MnNi$_2$, (001)-oriented film, around 11 Å thick, {100} surface in the parent cubic setting, substitutional Pd on the outermost Mn sites by r2SCAN (remark: doubtful) -> work function φ 4.96 eV
EuGa$_2$Al$_2$(100) surface (I4/mmm), 6.3 Å thick by PBEsol -> work function φ 4.14 eV
HfGaAl(001) surface (P4/nmm), 20.9 Å thick by MVS -> work function φ 4.08 eV
Ti$_5$VRh$_6$(001) surface (Immm), 6.0 Å thick by r2SCAN+D3(BJ) -> work function φ 4.41 eV
Sc$_2$SiSe(10-10) surface (R-3m), 10.9 Å thick by PBEsol -> work function φ 3.72 eV
PtB(11-20) surface (P-3m1), 4.6 Å thick by HSE06 (remark: doubtful) -> work function φ 5.23 eV
La$_5$RuSn$_2$, (010)-oriented film, ~12 Å thick, indexed on the ordered crystal's axes, outermost La replaced by Lu by HSE06 -> work function φ 3.32 eV
Hf$_3$C$_2$N(10-10) surface (P-3m1), 8.4 Å thick by vdW-DF-cx -> work function φ 4.09 eV
AgAuPdSn(110) surface (F-43m), 18.4 Å thick by rev-vdW-DF2 -> work function φ 4.76 eV
CrAl$_4$, (101)-oriented film, film thickness ca. 12 Å, Miller indices {215} referred to the underlying tetragonal lattice by HSE06 (remark: doubtful) -> work function φ 4.12 eV
Ir3Co (P-6m2), (11-20) surface, 6.7 Å film by r2SCAN (remark: doubtful) -> work function φ 4.74 eV
MoReS4 (Pmmn), sheet, 1 layer by r2SCAN+D3(BJ) -> work function φ 4.56 eV
Au2Ag (Cmcm), (100) surface, 8.2 Å film by WC -> work function φ 4.72 eV
VMo$_2$B$_2$(101) surface (P4/mbm), 5.5 Å thick by HSE06 -> work function φ 3.93 eV
LaCoPdP$_2$, (110)-oriented film, film thickness ca. 8 Å, Miller indices {100} in the underlying tetragonal lattice, Fe substitution at the outermost Co positions by r2SCAN (remark: doubtful) -> work function φ 3.87 eV
Ta$_2$S, phosphorus substitutional on sulfur in a sheet, on 1 of 8 sublattice sites by PBEsol (remark: doubtful) -> work function φ 4.09 eV
Sc3CoCu2 (Cmmm), (010) surface, 20.2 Å film by LDA -> work function φ 3.77 eV
Ca$_2$CuF$_8$(100) surface (C2/m), 13.3 Å thick by r2SCAN -> work function φ 7.37 eV
Ir$_3$Rh(100) surface (I4/mmm), 3.8 Å thick by HISS -> work function φ 5.77 eV
YIrSn(001) surface (Pnma), 8.0 Å thick by HSE06 -> work function φ 3.43 eV
Pd$_2$AuCu$_2$, (001)-oriented film, film thickness ca. 9 Å, Miller indices {110} referred to the underlying tetragonal lattice by rVV10 -> work function φ 4.93 eV
Zr4AlC2Sb (P-6m2), (11-20) surface, 8.3 Å film by r2SCAN -> work function φ 3.38 eV
Mg$_4$IrCu$_2$, (0001)-oriented film, ~14 Å thick, indexed on the ordered crystal's axes, outermost Mg replaced by Cd by vdW-DF-cx -> work function φ 4.13 eV
SrIr$_2$As$_2$(100) surface (I4/mmm), 8.1 Å thick by vdW-DF-cx -> work function φ 3.93 eV
paramontroseite VO$_2$(100) surface, 18.5 Å thick by r2SCAN -> work function φ 5.95 eV; vs lab value: VO2 (P21/c): work function = 4.81 eV
BaZnAl$_2$(11-20) surface (R-3m), 6.5 Å thick by r2SCAN -> work function φ 3.14 eV
Zr$_6$C$_5$(110) surface (C2/m), 9.5 Å thick by HSE06 -> work function φ 2.47 eV
BaCu$_8$P$_4$(100) surface (P-1), 15.1 Å thick by r2SCAN -> work function φ 4.65 eV
YbMgSn(10-10) surface (P-62m), 6.5 Å thick by r2SCAN -> work function φ 3.30 eV
Ti$_5$Te$_4$(101) surface (I4/m), 13.8 Å thick by r2SCAN+SOC -> work function φ 3.65 eV
Co$_2$Pt, (110)-oriented film, around 7 Å thick, {100} surface in the parent cubic setting, substitutional Rh on the outermost Co sites by r2SCAN (remark: doubtful) -> work function φ 5.14 eV
Mg$_2$Y$_6$C(001) surface (C2/m), 17.1 Å thick by PBEsol -> work function φ 3.65 eV